Calculated properties

According to r2SCAN meta-GGA, a Zn atom (neighbours O at 1.91, 1.94 and 1.97 Å; H at 1.67 Å; nearest metal Zn at 2.82 Å; 1.67 Å from the defect) at an O vacancy holding two H (charge +2; as one H on metal and a hydroxyl; the missing O was bonded to 1 In and 3 Zn; nearest metals Zn at 1.9 Å, Zn at 2.0 Å, Zn at 2.4 Å, In at 2.6 Å and Ga at 3.1 Å) in In-Ga-Zn oxide (amorphous, 1:1:4 metal atomic ratio) (remark: such values missed their lab check; a learned potential made the glass) has a quadrupole coupling C_Q of ⁶⁷Zn of 6.6 MHz and a field-gradient asymmetry η of 0.50.